Simulation summary

HSE06-D3(BJ)//r2SCAN+rVV10 predicts that the reaction La(acnac)3* → La vacancy + La(acnac)3(g) (acnac = 4-iminopent-2-en-2-olate) at a top La atom (originally bonded to 8 Cl) on LaCl3(10-10) (1.96 nm² cell) (remark: not checked against measurements; a state may be metastable) has an energy to desorb the etch product of 4.62 eV.

RPBE//r2SCAN+rVV10 gives the reaction Ba(NMe2)2* → Ba vacancy + Ba(NMe2)2(g) at a top Ba atom (originally bonded to 7 F) on (111) facet of BaF2 (periodic surface cell, 1.48 nm² in area) (remark: not checked against measurements) an energy to desorb the etch product of 2.48 eV.

r2SCAN+rVV10 predicts that the reaction Hf(OCH3)3* + F* → Hf vacancy + HfF(OCH3)3(g) at a top Hf atom (originally bonded to 6 F) on HfF4 in the amorphous phase (periodic surface cell, 1.39 nm² in area) (remark: not checked against measurements; one site of one small amorphous model) has an energy to desorb the etch product of 3.91 eV.

RPBE//r2SCAN+rVV10 predicts that the reaction SrI* + F* → Sr vacancy + SrFI(g) at a top Sr atom (originally bonded to 7 F) on (111) facet of SrF2 (periodic surface cell, 1.29 nm² in area) (remark: not checked against measurements) has an energy to desorb the etch product of 4.64 eV.

rev-vdW-DF2//r2SCAN+rVV10 predicts that the reaction Zr(C2H5)4* → Zr vacancy + Zr(C2H5)4(g) at a top Zr atom (originally bonded to 6 F) on ZrF4 in the amorphous phase (periodic surface cell, 1.39 nm² in area) (remark: not checked against measurements; one site of one small amorphous model) has an energy to desorb the etch product of 1.95 eV.

RPBE//r2SCAN+rVV10 gives the reaction Pd(hfac)2* → Pd vacancy + Pd(hfac)2(g) at a top Pd atom (originally bonded to 4 Cl) on (110) surface of α-PdCl2 (periodic surface cell, 1.55 nm² in area) (remark: not checked against measurements; a state may be metastable) an energy to desorb the etch product of -1.17 eV.

rev-vdW-DF2//r2SCAN+rVV10 predicts that the reaction NiI* + Cl* → NiClI(g) at the added Ni atom (originally bonded to 4 Cl) on NiCl2(10-14) with one added NiCl2 unit (periodic surface cell, 1.44 nm² in area) (remark: not checked against measurements; its electronic state is in doubt) has an energy to desorb the etch product of 1.17 eV.

RPBE//r2SCAN+rVV10 predicts that the reaction Pb(CO)* + 2 F* → Pb vacancy + PbF2(CO)(g) at a top Pb atom (originally bonded to 7 F) on beta-PbF2 (111) (periodic surface cell, 1.35 nm² in area) (remark: not checked against measurements; a state may be metastable; the vacancy's form may be peculiar to r2SCAN+rVV10) has an energy to desorb the etch product of 0.27 eV.

HSE06-D3(BJ)//r2SCAN+rVV10 predicts that the reaction Sn(N2H4)* + 4 F* → Sn vacancy + SnF4(N2H4)(g) at a top Sn atom (originally bonded to 5 O and 1 F) on fluorinated rutile SnO2(110), with 9.3 F per nm² (1.29 nm² cell) (remark: not checked against measurements; a state may be metastable; sensitive to the slab's thickness) has an energy to desorb the etch product of 5.53 eV.

r2SCAN+rVV10 predicts that the reaction In(CH3COO)3* → In vacancy + In(CH3COO)3(g) at a top In atom (originally bonded to 3 O and 3 F) on F-covered bixbyite In2O3(111) with 3.4 F atoms per nm² (periodic surface cell, 1.78 nm² in area) (remark: not checked against measurements; a state may be metastable) has an energy to desorb the etch product of 5.50 eV.

rev-vdW-DF2//r2SCAN+rVV10 gives the reaction Zr(N2H4)2* + 4 F* → Zr vacancy + ZrF4(N2H4)2(g) at a top Zr atom (originally bonded to 6 F; already out on the surface, 6.4 Å from its lattice site) on fluorinated monoclinic ZrO2(-111), with 18.0 F per nm² (in a rebuilt form of the surface, 1.33 nm² cell) (remark: not checked against measurements; includes a rearrangement of the surface; the surface has many rebuilt forms, and lower ones may exist; the surface is metastable, as it has a lower form) an energy to desorb the etch product of 2.99 eV.

r2SCAN+rVV10 gives the reaction Al(PEt3)2* + 3 F* → AlF3(PEt3)2(g) at the added Al atom (originally bonded to 5 F) on α-AlF3(01-12) carrying one AlF3 adspecies (periodic surface cell, 1.92 nm² in area) (remark: not checked against measurements; a state may be metastable) an energy to desorb the etch product of 3.87 eV.

ωB97M-V//r2SCAN+rVV10 predicts that the reaction Sn(CF3COO)3* + F* → Sn vacancy + SnF(CF3COO)3(g) at a top Sn atom (originally bonded to 6 F) on (001) facet of SnF4 (periodic surface cell, 1.65 nm² in area) (remark: not checked against measurements; a state may be metastable) has an energy to desorb the etch product of 3.31 eV.

rev-vdW-DF2//r2SCAN+rVV10 predicts that the reaction Hf(CNCH3)* + 4 Cl* → Hf vacancy + HfCl4(CNCH3)(g) at a top Hf atom (originally bonded to 4 O and 3 Cl) on Cl-covered monoclinic HfO2(-111), 9.2 Cl atoms/nm² (periodic surface cell, 1.31 nm² in area) (remark: not checked against measurements; includes the strain of a crowded layer; may include a rearrangement of the surface) has an energy to desorb the etch product of 1.72 eV.

RPBE//r2SCAN+rVV10 predicts that the reaction Sc(OiPr)3* → Sc vacancy + Sc(OiPr)3(g) at a top Sc atom (originally bonded to 5 F) on fivefold-coordinated site on ScF3(100) (periodic surface cell, 1.62 nm² in area) (remark: not checked against measurements; a state may be metastable; includes a rearrangement of the surface; the vacancy's form may be peculiar to r2SCAN+rVV10) has an energy to desorb the etch product of 2.53 eV.

rev-vdW-DF2//r2SCAN+rVV10 predicts that the reaction Hf(dmae)2* + 2 F* → Hf vacancy + HfF2(dmae)2(g) (dmae = 2-dimethylaminoethoxide) at a top Hf atom (originally bonded to 6 F) on (100) facet of HfF4 (periodic surface cell, 1.52 nm² in area) (remark: not checked against measurements; a state may be metastable) has an energy to desorb the etch product of 3.30 eV.

RPBE//r2SCAN+rVV10 gives the reaction Co(N2H4)* + 2 Cl* → Co vacancy + CoCl2(N2H4)(g) at a top Co atom (originally bonded to 5 Cl) on (10-14) facet of CoCl2 (periodic surface cell, 1.49 nm² in area) (remark: not checked against measurements; its electronic state is in doubt) an energy to desorb the etch product of 0.55 eV.

ωB97M-V//r2SCAN+rVV10 gives the reaction GaI* + 2 F* → GaF2I(g) at the added Ga atom (originally bonded to 6 F) on GaF3(01-12) with one added GaF3 unit (periodic surface cell, 2.01 nm² in area) (remark: not checked against measurements) an energy to desorb the etch product of 2.70 eV.

rev-vdW-DF2//r2SCAN+rVV10 gives the reaction AlCl3(DME)* + 3 H* (on O) → Al vacancy holding 3 H + AlCl3(DME)(g) (DME = 1,2-dimethoxyethane) at a top Al atom (originally bonded to 3 O) on bare (0001) surface of α-Al2O3 (periodic surface cell, 1.37 nm² in area) (remark: not checked against measurements; a state may be metastable) an energy to desorb the etch product of 3.23 eV.

r2SCAN+rVV10 predicts that the reaction YCl* + 2 F* → YF2Cl(g) at the added Y atom (originally bonded to 6 F) on YF3(010) with one added YF3 unit (periodic surface cell, 1.66 nm² in area) (remark: not checked against measurements) has an energy to desorb the etch product of 3.46 eV.

r2SCAN+rVV10 gives the reaction Ga(NH2)2* + F* → Ga vacancy + GaF(NH2)2(g) at a top Ga atom (originally bonded to 3 F and 2 O) on fluorinated β-Ga2O3(010), θ(F) = 11.6 nm⁻² (periodic surface cell, 1.37 nm² in area) (remark: not checked against measurements; the surface is metastable, as it has a lower form) an energy to desorb the etch product of 6.22 eV.

RPBE//r2SCAN+rVV10 gives the reaction CdI2* → Cd vacancy + CdI2(g) at a top Cd atom (originally bonded to 7 F) on (111) facet of CdF2 (periodic surface cell, 1.50 nm² in area) (remark: not checked against measurements; a state may be metastable) an energy to desorb the etch product of 1.64 eV.

HSE06-D3(BJ)//r2SCAN+rVV10 gives the reaction Cu(hfac)* → Cu vacancy + Cu(hfac)(g) at a top Cu atom (originally bonded to 3 Cl) on CuCl(110) (1.60 nm² cell) (remark: not checked against measurements; the whole slab distorted, so it may not be the real surface) an energy to desorb the etch product of 2.01 eV.

RPBE//r2SCAN+rVV10 gives the reaction Cu(PMe3)2* + Br* → Cu vacancy + CuBr(PMe3)2(g) at a top Cu atom (originally bonded to 3 Br) on (110) facet of CuBr (periodic surface cell, 1.78 nm² in area) (remark: not checked against measurements; a state may be metastable; the whole slab distorted, so it may not be the real surface) an energy to desorb the etch product of -0.05 eV.